DFT results

At the rev-vdW-DF2 level, 4L WSe₂ (AbA/BcB/AbA/BcB) (bottom-up stacking notation, uppercase anions, clamped-ion calculation in an external out-of-plane field D/ε0 (up is positive), top-minus-bottom vacuum potential difference with the external ramp removed) (remark: not checked against measurements) shows an electrostatic potential step at 2 V/nm of 4484.2 mV.